Simulation summary

GaRhSr (100) surface (No. 129), 4.4 Å film by HSE -> computed VBM–CBM gap 0.00 eV
Al5CoMn4 (110) surface (No. 123), 5.8 Å film by GGA-PBEsol -> surface energy per unit area 2.26 J/m²